Calculated properties

MnCoNiAu6 (Cm) was studied in HSE06 (remark: doubtful: the cells may be in different spin or electronic states, so their differences needn't come from the stated change), where its N(E) within ~0.2 eV of E_F equals 0.293 states/eV per atom and its spin polarization P close to the Fermi level equals -21.05 %.

KNi2Se2 (I4/mmm) (in the unit cell of KNi2S2) was studied in PBEsol, where its N(E) within ~0.2 eV of E_F equals 1.020 states/eV per atom, its G_VRH equals 29.21 GPa, its isotropic Young's modulus in the Voigt–Reuss–Hill (VRH) scheme equals 78.50 GPa, its stiffness matrix element C11 equals 130.5 GPa, its stiffness matrix element C12 equals 74.47 GPa and its stiffness matrix element C13 equals 70.06 GPa.

La2Mg6SiGe (Amm2) was studied in PBEsol, where its formation energy per atom equals -0.3 eV per atom.

Within MACE-MPA-0 (machine-learned potential), Pt2GeSi2 (P63/mmc) is found to have a formation energy per atom of -0.5 eV per atom.

Within BLYP, Sr4PBr5 (C2/m) is found to have a mean atomic volume of 40 Å3/atom.

Within r2SCAN, AuHg2GaSe3S (Cm) (remark: doubtful: the gap is so narrow that the bands may be crossed or inverted) is found to have a calculated lowest direct bandgap of 0.058 eV.

ZnInGaSe3Te (P1) (P1-ordered, unlike-pair fraction 67%) was studied in PBEsol+U (remark: doubtful: it includes the strain energy of another functional's geometry), where its energy per atom referenced to the P1-ordered phase with 100% unlike pairs equals 5.870 meV/atom.

Nb2GaAl3 (R-3m) was studied in BEEF-vdW, where its formation energy per atom equals -0.3 eV per atom.

Within r2SCAN, Zr2PtIr3Si4 (P-4m2) is found to have a N(E) within ~0.2 eV of E_F of 0.312 states/eV per atom, a G_VRH of 62.97 GPa, an isotropic Young's modulus in the Voigt–Reuss–Hill (VRH) scheme of 172.5 GPa, a stiffness matrix element C11 of 285.5 GPa, a stiffness matrix element C12 of 165.9 GPa and a stiffness matrix element C13 of 202.6 GPa.

Hf2W (C2/m) was studied in HSE06, where its mean atomic volume equals 20 Å3/atom.

TaP (Cmcm) (+2% biaxial strain in the (001) plane, other dimensions held) was studied in r2SCAN, where its spectral reflectance at 589 nm equals 47.88 %, its index of refraction n for 589 nm light equals 3.486, its Im(ñ) at 589 nm equals 2.575, its index of refraction n for 193 nm light equals 2.235 and its Im(ñ) at 193 nm equals 2.440.

Pd3Ag2Cu2 (C2/m) was studied in PET-OMat-S (machine-learned potential) (remark: without LO-TO splitting), where its highest phonon wavenumber at q = 0 (without LO–TO splitting) equals 198 cm-1.

ZnIn2 (Fm-3m) was studied in PET-OMat-S (machine-learned potential), where its G_VRH equals 6.10 GPa, its isotropic Young's modulus in the Voigt–Reuss–Hill (VRH) scheme equals 17.34 GPa, its stiffness matrix element C11 equals 47.51 GPa, its stiffness matrix element C12 equals 31.04 GPa, its stiffness matrix element C44 equals 4.99 GPa and its ν_H equals 0.421.

RhPt5Cu4 (P4/mmm) was studied in MACE-MPA-0 (machine-learned potential), where its formation energy per atom equals -0.1 eV per atom.

hexagonal PdTe (strained +0.75% in shear between [1-100] and [0001]) was studied in r2SCAN+SOC, where its N(E) within ~0.2 eV of E_F equals 0.492 states/eV per atom, its avg. Fermi velocity v_F equals 5.515 10⁵ m/s, its energy relative to the unstrained structure equals 0.053 meV/atom and its tangential stress equals 0.128 GPa.

CrMnSb2O8 (Cmmm) (strained +2.25% in shear between [010] and [100]) was studied in r2SCAN, where its mean nearest-neighbor separation equals 1.974 Å, its minimum first-shell distance around Sb equals 1.973 Å and its largest Sb–ligand distance in the first coordination shell equals 2.016 Å.